Simulation summary

| Crystal | Space group | System | Theory | Remark | Result |
|---|---|---|---|---|---|
| (100) GeS3Si surface | P21/c, #14 | terminated by S over Si | r2SCAN+rVV10 | - | surface energy 0.15 J/m2 |
| KMgP3O9 | P-6c2 | - | r2SCAN with HSE06 band edges | only lower bounds | p type limit above valence band 0.46 eV |
| Ni2SiO4 | Fd-3m | (110) surface, ending in half a plane of NiO2 over NiSiO2 | r2SCAN+U | - | filled surface states above valence top 0.97 eV; empty surface states below conduction bottom 0.40 eV; tensile surface stress averaged over directions -0.7 N/m |
| (110) La6Mg23Sb surface | Fm-3m, #225 | terminated by La2Mg11Sb over 2 Mg and, on the other side, terminated by 2 Mg over 2 La | r²SCAN | - | mean surface energy 0.90 J/m²; mean tensile surface stress averaged over directions 0.4 N/m |
| (211) Fe4LaP12 surface | Im-3, #204 | terminated by Fe (out of LaFe2) over P | r²SCAN | - | work function 4.54 eV |
| (001) Ge3Ru2 surface | P-4c2, #116 | terminated by half a layer of Ru over 2 Ge | r²SCAN | - | work function 4.38 eV |
| BiCs5Mo4O16 | C2/c, #15 | Bi_Cs center, atomic position 4e: 0, 0.06, 0.25 | r2SCAN with HSE06 band edges | further charges may be stable | zero phonon line (hole capture at charge +1) 3.37 eV; relaxation energy (hole capture at charge +1) 2.00 eV; emission peak if radiative (hole capture at charge +1) 1.38 eV; emission width at 300 K (hole capture at charge +1) 0.82 eV |
| (100) InPt4Tb surface | F-43m, #216 | terminated by half a layer of Tb over 2 Pt | r²SCAN | - | tensile surface stress averaged over directions 2.1 N/m |
| Mg2Ti3O8 | P63mc | Mg on Ti's site | r2SCAN with HSE06 band edges | further charges may be stable | zero phonon line (electron capture at charge -1) 2.72 eV; relaxation energy (electron capture at charge -1) 1.37 eV; mean phonon energy (electron capture at charge -1) 57 meV; lower bound on the Huang Rhys factor (electron capture at charge -1) 24.2; classical barrier to nonradiative capture (electron capture at charge -1) 0.33 eV; emission peak if radiative (electron capture at charge -1) 1.35 eV |
| (10-10) As4CaMg5 surface | P-3m1, #164 | terminated by half a layer of Mg2As2 over half a layer of Mg2As2 and CaMg | r²SCAN | - | surface energy 0.84 J/m2 |
| Ba3InZn | Cmcm, #63 | - | r2SCAN+rVV10 | - | nearest neighbours (Ba–Zn) 3.50 Å; nearest neighbours (Ba–In) 3.51 Å |
| Bi2SSe2 | R3m, #160 | vanadium substituting for Bi, lattice site 3a (0 0 0.2), growth environment most favourable for its incorporation | r2SCAN+rVV10 with HSE06 band edges | - | formation energy with Fermi level in mid gap 0.94 eV |
| (101) AlKTe2 surface | I4/mcm, #140 | terminated by Te over KAl, from the bulk band edges | r2SCAN+rVV10 | - | electron affinity 2.98 eV |
| zinc-blende ZnTe | - | diffusion of interstitial vanadium, net charge 0, unpaired electrons: 3 | r²SCAN | The search reached its limit of time before it had tried every likely hop, so a lower path is likelier than usual; In r2SCAN, at the highest saddle, a mostly filled level lies 0.31 eV above the host's conduction edge, so with that method's gap the defect may not hold this charge there; If the spin changes on the way, to 5 unpaired electrons, the barrier in r2SCAN could be as low as 0.73 eV; If the spin changes on the way, to 5 unpaired electrons, the barrier in HSE06 could be as low as 0.82 eV; this method missed its lab check | migration barrier (in all three dimensions) 0.88 eV |
| (001) Ag4BaTe3 surface | P4/mmm, #123 | terminated by half a layer of Ba over Te, from the bulk band edges | HSE06 | - | ionization energy 2.09 eV |
| (110) Bi3Sr2 surface | Pnna, #52 | terminated by Bi over Bi and Bi | r2SCAN+rVV10 | - | surface energy 0.52 J/m2 |